Within r²SCAN+rVV10, the thorium antimonide ThSb₂ (P4/nmm) is found to have a Drude plasma energy ħΩ_p of 4.46 eV, a root-mean-square Fermi velocity of 8.19 ×10⁵ m/s, a ρλ of 22.5 ×10⁻¹⁶ Ω m², a min. plasma freq. of 2.75 eV, a largest principal value of ω_p of 5.10 eV and an electrical resistivity times electron mean free path (ρ·λ) for transport along the best axis of 18.0 ×10⁻¹⁶ Ω m².
the magnesium iron oxide MgFeO₃ (R3̄) was studied in r²SCAN+U, where its principal EFG component V_zz at the Mg site equals 0.70 ×10²¹ V/m², its quadrupole asymmetry parameter for magnesium equals 0.00, its size of the Mg NMR quadrupolar coupling C_Q equals 3.37 MHz, its highest Mg NQR frequency equals 1.01 MHz, its principal EFG component V_zz at the Fe site equals 3.14 ×10²¹ V/m² and its quadrupole asymmetry parameter for iron equals 0.00.
Within DFT (r2SCAN), the La-Mg compound La₂Mg (I4/mmm) is found to have a mean Bader atomic volume of lanthanum of 35.5 Å3 and a mean Bader atomic volume of magnesium of 30.6 Å3.
the titanium ruthenium gallium boride Ti₂Ru₅GaB₂ (P4/mbm) was studied in DFT (r2SCAN), where its Drude plasma energy ħΩ_p equals 3.60 eV, its root-mean-square Fermi velocity equals 3.43 ×10⁵ m/s, its ρλ equals 14.8 ×10⁻¹⁶ Ω m², its min. plasma freq. equals 2.57 eV, its largest principal value of ω_p equals 5.06 eV and its electrical resistivity times electron mean free path (ρ·λ) for transport along the best axis equals 8.69 ×10⁻¹⁶ Ω m².
Within DFT (r2SCAN), the Mn-Pt-Sn compound MnPt₆Sn (P4/mmm) is found to have a distance between the nearest manganese and platinum atoms of 2.76 Å, a d_NN(Pt–Pt) of 2.76 Å and a distance between the nearest platinum and tin atoms of 2.81 Å.
NbW4Mo (C2/m) was studied in DFT (r2SCAN), where its electronic density of states at the Fermi level N(E_F) equals 0.37 per eV per atom.
Sr₂Cu(PO₄)₂ (C2/m) was studied in hybrid DFT (HSE06), where its calculated band gap equals 4.20 eV.
the Mg-Zn-Al compound Mg₈ZnAl₂ (Immm) was studied in DFT (r2SCAN), where its atomic volume equals 20.7 Å³ per atom.
Within r²SCAN+U, Eu₂Mn(BO₃)₂ (C2/m) is found to have a calculated band gap of 0.34 eV.
SrBi₂O(BO₃)₂ (P6₃/m) was studied in r²SCAN+rVV10 shifted to the HSE06 gap, where its static refractive index n(0) equals 2.12, its high-frequency relative permittivity equals 4.48, its refractive index n (λ = 589 nm) equals 2.19, its Δn(λ → ∞) equals 0.079, its optical birefringence at 589 nm equals 0.096 and its Abbe value equals 21.
Within r²SCAN+rVV10, ZrC₅H₅Br₃ (P1̄) is found to have a bulk modulus B_0 of 16 GPa.
Within DFT (r2SCAN), the Mo-Fe-Al compound MoFeAl (I4mm) is found to have a ⟨μ_spin(Fe)⟩ including induced moments of 1.32 μ_B.
Within DFT (r2SCAN), the vanadium iron silicide VFe₅Si₄ (P4/mmm) is found to have a ΔE_f of -0.23 eV/atom.
Within r²SCAN+rVV10, C₅H₆AgClN₂O₄ (P1̄) is found to have a mean Bader atomic volume of silver of 21.0 Å3, a mean Bader atomic volume of carbon of 9.9 Å3, a mean Bader atomic volume of oxygen of 16.5 Å3, a mean Bader atomic volume of nitrogen of 12.6 Å3, a mean Bader atomic volume of hydrogen of 5.3 Å3 and a mean Bader atomic volume of chlorine of 5.5 Å3.
Within r²SCAN+rVV10, the potassium zirconium chloride K₂Zr₇Cl₁₈ (P1̄) is found to have a m* of holes at 17° from the c-axis of 44 m0.
the Y-Ni-Pd compound Y₄Ni₃Pd (Pmm2) was studied in DFT (r2SCAN), where its interband imaginary permittivity ε″ at 0.5 eV equals 35, its interband imaginary permittivity ε″ at 0.75 eV equals 32, its interband imaginary permittivity ε″ at 1 eV equals 27, its interband imaginary permittivity ε″ at 1.25 eV equals 31, its interband imaginary permittivity ε″ at 1.5 eV equals 25 and its interband imaginary permittivity ε″ at 2 eV equals 17.